## gallium mononitride (GaN), Be–H defect pair (Be(Ga)–H(i)), ground-state structure at each charge state q
DD-r2SCAN results
remark: not checked against measurements
relaxation volume in charge state 0: -1.7 Å^3
dE_f/dε for biaxial strain in the (001) plane, tension positive, q = 0: 139 meV/%
slope of defect formation energy vs. axial tensile strain, uniaxial stress in the [100] direction, q = 0: 47 meV/%

## interstitial O near the interface of monoclinic HfO2(001) on amorphous SiO2, 5.2 Å into the amorphous SiO2 from interface 2, bonded to 1 O + 2 Si at charge +1, bonded to 2 Si at charge -2
TASK results
remark: one site in one model; a metastable level in HSE06; the defect moves or rebonds away from this site; not converged with the cell's size; the same calculation in HSE06 missed its lab check
E_t − E_V (-1/-2, m-HfO2): 1.45 eV

## 4H-carborundum (P6_3mc, #186), C–F defect pair (C(Si)–F(C)), at the h site of Si and the k site of C, spin moment 1 μB in charge state +2 and 0 μB in charge state +1
r2SCAN meta-GGA results
remark: may be a broken-symmetry spin state; such values missed their lab check
relaxation energy in charge state +2, from the equilibrium geometry of charge state +1: 0.45 eV
relaxation energy in charge state +1, from the equilibrium geometry of charge state +2: 0.37 eV

## NH3-promoted hydrolysis of the Si-O linkage of Si(OH)3-OH in water, microsolvated by 3 extra waters, 1 mol/L etchant, associative route
r2SCAN-D4/SMD//B3LYP-D4 results
remark: this method missed its lab check; the change with temperature is unreliable
common logarithm of the transition-state theory (TST) rate per bond per second in 1 molar etchant at 80 °C: 2.8